Formula, Symmetry, System, Method, Result
orthorhombic BiGa2AlN4, "Ama2, #40", -, DFT-HSE06, crystal density 6.882 g/cc; mean nearest-neighbor separation 1.987 Å; lattice parameter along the a axis 6.713 Å; cell length b 6.699 Å; lattice parameter c 9.260 Å
cubic Ti6ZnGa, "Pm-3, #200", +4.5% biaxial strain in the (001) plane, MS2, theoretical E_gap 0.0 eV